1. CaSb2S4 [No. 166]: PBEsol+D3 formation energy -0.93 eV per atom
2. BaZnInGa2 [Imm2]: vdW-DF-cx density of states within about 0.2 eV of the Fermi level 0.377 states/eV per atom
3. RbMgH2Cl [No. 123]: vdW-DF2 volume 19.5 Å³ per atom
4. Lu3Se2SF3 [No. 155]: DFT (PBEsol) elastic constant C13 46.99 GPa, elastic constant C33 174.1 GPa, elastic constant C44 47.49 GPa, Poisson's ratio (Hill average) 0.303, longitudinal speed of sound in a polycrystal 4.486 km/s, transverse speed of sound in a polycrystal 2.383 km/s